First-principles data

Q: What does r2SCAN give for the (101) surface of SrCo2P2 (I4/mmm) (3.5 Å film)?
A: The largest on-site spin moment is 0.895 μB.

Task: estimate the PBEsol result for a (010) slab of monoclinic ZrTiS4 (No. 11) (5.6 Å thick layer).
Answer: ionisation energy 5.96 eV

Task: estimate the PBE result for orthorhombic InAu3O2 (No. 51).
Answer: ΔEf -0.10 eV/atom

Q: What does r2SCAN give for the (100) surface of ZrO2 (P42/nmc) (9.1 Å film)?
A: The ionisation energy is 5.29 eV.

Q: What does PBEsol give for a (11-20) slab of rhombohedral InAl4Sb5 (No. 160) (4.4 Å thick layer)?
A: The ionisation energy is 5.09 eV.

Task: estimate the PBE result for a (001) slab of cubic scandium mononitride (15.8 Å thick layer).
Answer: workfunction 3.58 eV

Q: What does PBE give for a (100) slab of tetragonal Sn3Ge2 (No. 127) (4.0 Å thick layer)?
A: The γ_surf is 0.34 J m⁻².

Q: What does PBEsol give for V_In[0] (site 5 of 5) in monoclinic In5P4As (No. 8) (30-atom supercell) (remark: doubtful: the moment doesn't fit the electron count, so bands are partly filled on this k-mesh)?
A: The total spin magnetic moment of the cell is 0.556 μB and the largest on-site spin moment is 0.080 μB.

Q: What does PET-OMat-S (machine-learned potential) give for the (001) surface of MnWO4 (P2/c) (10.0 Å film)?
A: The γ_surf is 1.08 J m⁻².

Task: estimate the HSE06+D3(BJ)-ATM result for rock-salt ZnO (Fm-3m).
Answer: theoretical largest spacing between adjacent energy levels near the Fermi level 2.752 eV and theoretical gap between the highest occupied and lowest unoccupied levels 2.752 eV
As measured, ZnO (P63mc) has a band gap of 3.2 eV (300 K).

Q: What does PBEsol give for a (010) slab of orthorhombic WMo (No. 65) (8.9 Å thick layer)?
A: The D(E) averaged from about 0.2 eV below to about 0.2 eV above EF is 0.850 states/eV per atom.

Task: estimate the PBEsol result for an isolated sheet of monoclinic W3S5Te (No. 8) (2L) (remark: doubtful).
Answer: electron affinity 3.51 eV